Simulation summary

W2SeTe3 (P3m1, No. 156), As on the Te site (As_{Te}) (site 1 of 3), 16.7% As by rVV10 => doped-site bond distance d_avg, averaged over the 3 nearest neighbours 2.567 Å, per-atom volume change ΔV/V_0 -3.477 %
thallium gallium diselenide (TlGaSe2) (I4/mcm, No. 140), (100) face, 7.8 Å film by HSE06@PBE => computed E_gap 1.32 eV [experimental value: bulk TlGaSe2 (monoclinic, C2/c): band gap 1.95 eV (indirect)]
RuNiAl2 (P4/mmm, No. 123) by SevenNet-0 (machine-learned potential) => mean atomic volume 13.0 Å3/atom
GST124 (GeSb2Te4) (R-3m, No. 166), (10-11) face, 7.3 Å film by PBEsol => mean nearest-neighbour distance 2.821 Å, distance between the top and bottom atomic planes of the slab 7.391 Å, shortest interatomic contact 2.714 Å